BiSbCl4 in P21
functional: the Bethe-Salpeter equation (on r2SCAN's bands)
lowest singlet exciton binding energy from the Bethe–Salpeter equation: 0.279 eV

RbLuO2 in R-3m, gap: G0W0
functional: the Bethe-Salpeter equation (on r2SCAN's bands)
lowest singlet exciton binding energy from the Bethe–Salpeter equation: 0.668 eV
energy of the first bright exciton relative to the lowest singlet exciton: 0.000 meV

RbNaO in P4/nmm
functional: the Bethe-Salpeter equation (on r2SCAN's bands)
lowest singlet exciton binding energy from the Bethe–Salpeter equation: 0.514 eV
energy of the first bright exciton relative to the lowest singlet exciton: 0.000 meV
total oscillator strength per unit volume of the lowest-energy bright exciton: 1.85 per nm³
oscillator strength of the first bright exciton along its strongest polarization direction: 2.8 per nm³

quartz-type gallium orthoarsenate, gap: G0W0
functional: the Bethe-Salpeter equation (on r2SCAN's bands)
lowest singlet exciton binding energy from the Bethe–Salpeter equation: 0.909 eV
energy of the first bright exciton relative to the lowest singlet exciton: 490 meV
energy spacing from the lowest singlet exciton (S1) to the first nondark one: 0.000 meV
total oscillator strength per unit volume of the lowest-energy bright exciton: 0.78 per nm³
oscillator strength of the first bright exciton along its strongest polarization direction: 2.4 per nm³
exciton singlet–triplet splitting: 343.8 meV

ScOCl in R-3m
functional: the Bethe-Salpeter equation (on r2SCAN's bands)
lowest singlet exciton binding energy from the Bethe–Salpeter equation: 1.021 eV
energy of the first bright exciton relative to the lowest singlet exciton: 0.000 meV
energy spacing from the lowest singlet exciton (S1) to the first nondark one: 0.000 meV
total oscillator strength per unit volume of the lowest-energy bright exciton: 0.73 per nm³
oscillator strength of the first bright exciton along its strongest polarization direction: 1.1 per nm³
exciton singlet–triplet splitting: 28.3 meV

beta-K2SO4-type caesium selenate in Pnma, gap: G0W0
functional: the Bethe-Salpeter equation (on r2SCAN's bands)
lowest singlet exciton binding energy from the Bethe–Salpeter equation: 2.123 eV
energy of the first bright exciton relative to the lowest singlet exciton: 1257 meV
energy spacing from the lowest singlet exciton (S1) to the first nondark one: 1257 meV
exciton singlet–triplet splitting: 459.7 meV

LiPHF5 in P-1, gap: G0W0
functional: the Bethe-Salpeter equation (on r2SCAN's bands)
lowest singlet exciton binding energy from the Bethe–Salpeter equation: 3.126 eV
total oscillator strength per unit volume of the lowest-energy bright exciton: 3.05 per nm³
oscillator strength of the first bright exciton along its strongest polarization direction: 9.2 per nm³
exciton singlet–triplet splitting: 1052.6 meV

Hg5Cl4 in C2/m
functional: the Bethe-Salpeter equation (on r2SCAN's bands)
lowest singlet exciton binding energy from the Bethe–Salpeter equation: 0.349 eV
energy of the first bright exciton relative to the lowest singlet exciton: 0.000 meV
energy spacing from the lowest singlet exciton (S1) to the first nondark one: 0.000 meV